First-principles data

Task: estimate the TASK result for amorphous Sn-Zn oxide (Sn:Zn = 2:1) (remark: a learned potential made the glass; not checked against measurements; this method's gaps are too narrow, to judge by measurements on In-Ga-Zn oxides; larger cells give narrower gaps).
Answer: calculated electronic band gap, tail states included 1.95 eV

Q: What does HISS give for amorphous ternary In-Y-O oxide, In:Y = 5:1 by atom count (remark: a learned potential made the glass; not checked against measurements; larger cells give narrower gaps)?
A: The calculated electronic band gap, tail states included is 3.32 eV.

Task: estimate the DD-PBE0 result for amorphous InGaZnO4 of low density (4.75 g/cm³) (remark: a learned potential made the glass; larger cells give narrower gaps).
Answer: calculated electronic band gap, tail states included 4.15 eV

Task: estimate the HISS result for a-In-Ga-Zn-O with an In:Ga:Zn atomic ratio of 1:3:6 (remark: a learned potential made the glass; larger cells give narrower gaps).
Answer: calculated electronic band gap, tail states included 3.53 eV